Calculated properties

According to r2SCAN on HSE06 geometries, the complex formed by N replacing O and H at an interstitial site in ferroelectric orthorhombic hafnium oxide (charge +1, spin 1/2, on the O site with 3 Hf at a mean 2.10 Å, about C1 symmetry, nucleus: Hf with 6 O at 2.05 to 2.20 Å, 1 N at 2.13 Å and 1 H at 2.56 Å, 2.13 Å from the atom with the most spin) (remark: this charge is never the stable one; the electron may be partly the host's own; the isotropic part lacks core polarization) has an isotropic ¹⁷⁷Hf hyperfine coupling a of -17.6 MHz and an axial ¹⁷⁷Hf hyperfine coupling b (A∥ = a + 2b) of 1.48 MHz.